Computed values

ThPt2Si2 in I4/mmm, on the lattice of ThNi2Si2 by LDA => DOS near E_F (about ±0.2 eV) 0.493 states/eV per atom